Computed values

According to PBEsol ΔSCF on r2SCAN+rVV10 geometries, a C atom (in a molecule with no bond to the surface; bonded to H, O and C) of intact adsorbed benzaldehyde on a-SiO2 (4.1 Si-CH3/nm²) (coverage 0.69 per nm²) (remark: its lab check passed, but had no case like this; one small patch, and a learned potential made the glass; at best metastable, as a reacted form is lower) has a C 1s binding energy (referenced to the vacuum level of the adsorbate-free surface, calibrated to one measured line) of 291.70 eV.

According to r2SCAN ΔSCF on r2SCAN+rVV10 geometries, a C atom (bonded to 2 N, and to 3 Ru of the surface) of intact adsorbed 1,3-dimethylimidazol-2-ylidene on clean Ru(0001) (coverage 0.99 per nm²) (remark: its lab check passed, but had no case like this) has a C 1s core-level binding energy (CLBE, Fermi-level reference, aligned to one measured peak) of 285.23 eV.